Computed values

CdZnTe2 [P3m1], +1.6% uniaxial strain along [1-100] / HSE06@PBE / calculated VBM–CBM gap 1.51 eV